DFT results

Task: estimate the optB88-vdW result for Li<sub>4</sub>AgBr<sub>5</sub> [I4/mmm] (under an applied pressure of 1 GPa).
Answer: orientationally averaged effective hole mass (harmonic average) 0.511 m_0

Task: estimate the TPSS result for ordered Ba<sub>0.5</sub>Sr<sub>0.5</sub>F<sub>2</sub> [P4/mmm] (remark: doubtful).
Answer: orientationally averaged effective hole mass (harmonic average) 3.106 m_0

Task: estimate the GGA-PBEsol result for beta-Si<sub>3</sub>N<sub>4</sub> (under biaxial strain of -1% in the (0001) plane).
Answer: orientationally averaged effective hole mass (harmonic average) 0.970 m_0, E<sub>strain</sub> 3.756 meV/atom and average in-plane stress (σ<sub>xx</sub> + σ<sub>yy</sub>)/2 (tensile > 0) -5.620 GPa

Task: estimate the LDA result for ordered In<sub>0.25</sub>Ga<sub>0.75</sub>P [R3m].
Answer: orientationally averaged effective hole mass (harmonic average) 0.162 m_0

Q: What does GGA-PBEsol give for ordered Mg<sub>2</sub>Sn<sub>0.5</sub>Si<sub>0.5</sub>O<sub>4</sub> [F-43m]?
A: The orientationally averaged effective hole mass (harmonic average) is 3.027 m_0.

Q: What does LDA give for Y<sub>2</sub>HfSiO<sub>7</sub> [Cm] (+0.5% axial strain in the [001] direction) (remark: doubtful)?
A: The orientationally averaged effective hole mass (harmonic average) is 1.624 m_0.

Task: estimate the r2SCAN+D3(BJ) result for PbSnAs<sub>2</sub> [R3m].
Answer: orientationally averaged effective hole mass (harmonic average) 0.391 m_0

Task: estimate the rVV10 result for GaB<sub>3</sub>N<sub>2</sub>P<sub>2</sub> [Pmm2].
Answer: orientationally averaged effective hole mass (harmonic average) 0.423 m_0